Computed values

compound; symmetry; theory; mean Bader basin volume (Ba) [Å³]; mean Bader basin volume (Sn) [Å³]; mean Bader basin volume (F) [Å³]
Ba4FSn2; I4/mmm, tetragonal; r²SCAN; 32.2; 62.9; 15.6